Calculated properties

At the rev-vdW-DF2 level, NbRuSi (space group P-6m2, No. 187) shows a Debye temperature from elastic constants of 438.2 K. According to PBEsol, Mg4Se3Te (space group Cm) has a Debye temperature from elastic constants of 217.8 K.